crystal; symmetry; case; method; remark; surface energy [J/m²]; expt.
ZrCuSiAs; P4/nmm, tetragonal; (100) face, film thickness 5.5 Å; RPBE; doubtful: it includes the strain energy of another functional's geometry; 1.5; -
NaAlGe; P4/nmm; (100) surface, 8.4 Å film; PBEsol; doubtful: it includes the strain energy of another functional's geometry; 0.6; -
ordered GaP0.6As0.4; R3m, rhombohedral; (11-20) face, film thickness 7.9 Å; PBEsol+D3(BJ); doubtful: it includes the strain energy of another functional's geometry; 1.0; -
α-beryllium oxide; -; (10-10) face, film thickness 4.7 Å; LDA; doubtful: it includes the strain energy of another functional's geometry; 2.3; -
Hf4CP4; I4/mmm, tetragonal; (100) face, film thickness 4.5 Å; PBE; doubtful: it includes the strain energy of another functional's geometry; 0.8; -
Li3Ga2; R-3m, rhombohedral; (0001) face, film thickness 18.4 Å; PET-OMAD-S (machine-learned potential); -; 1.8; -
InAl2P2As; Imm2, orthorhombic; (100) face, film thickness 8.0 Å; PET-OMat-S (machine-learned potential); -; 0.7; -
ordered Al0.75In0.25P0.5Sb0.5; Cm, monoclinic; (010) face, film thickness 6.3 Å; PET-OMat-S+D3(BJ) (machine-learned potential); -; 0.8; -
CaZn3O4; Amm2; (010) surface, 11.8 Å film; WC; doubtful: the cells may differ in a second way, such as a distortion that only some of them made, so their differences needn't come from the stated change; 0.9; -
fluorite-type barium chloride; -; (110) face, film thickness 12.9 Å; PBEsol+D3(BJ); -; 0.5; -
rock-salt potassium chloride; -; (001) face, film thickness 18.7 Å; LDA; -; 0.2; surface energy = 0.11 J/m² ((001) face, extrapolated to 0 K, cleavage or contact angle)
Cu2TlSe2; I4/mmm, tetragonal; (101) face, film thickness 7.3 Å; r2SCAN; doubtful: it includes the strain energy of another functional's geometry; 0.4; -
WMo2Si6; C222; (001) surface, 19.7 Å film; PET-OMAD-S+D3(BJ) (machine-learned potential); -; 2.7; -
C40 niobium disilicide; -; (0001) face, film thickness 13.1 Å; PET-OMAD-S (machine-learned potential); -; 2.1; -
ordered NbAs0.5P0.5; Imm2, orthorhombic; (010) face, film thickness 5.1 Å; PBE; doubtful: it includes the strain energy of another functional's geometry; 2.5; -
niobium carbide (NbC); P6_3/mmc, hexagonal; (0001) face, film thickness 6.7 Å; RPBE; -; 1.5; NbC (Fm-3m): mean surface energy = 2.35 J/m²
PtPdZn2; Pmmm, orthorhombic; (110) face, film thickness 8.7 Å; PET-MAD-S 1.6 (machine-learned potential); -; 1.4; -
WTiO4; Cmmm, orthorhombic; (010) face, film thickness 13.7 Å; PBEsol; -; 0.9; -
cubic zirconium nitride; -; (001) face, film thickness 9.1 Å; PBEsol; -; 1.7; -
Au2CuSn; P4mm, tetragonal; (110) face, film thickness 7.5 Å; PET-OMAD-S (machine-learned potential); -; 0.6; -
TiNi2AuZn2; P4mm, tetragonal; (110) face, film thickness 8.4 Å; PBE; -; 1.3; -
Zr2NbCN2; Imm2; (010) surface, 6.8 Å film; PBEsol; -; 1.6; -
HfWC; P3m1, trigonal; (11-20) face, film thickness 6.2 Å; PET-OMat-S (machine-learned potential); -; 2.8; -
CuPt-ordered In0.5Al0.5P; R3m, rhombohedral; (11-20) face, film thickness 6.1 Å; LDA; doubtful: it includes the strain energy of another functional's geometry; 1.0; -